1. LuSbI6 (C2), +2% biaxial strain in the (001) plane, other dimensions held: TM theoretical band gap Eg 2.5 eV
2. La2CuC (Immm), on the lattice of La2RuC: PBEsol theoretical band gap Eg 0.0 eV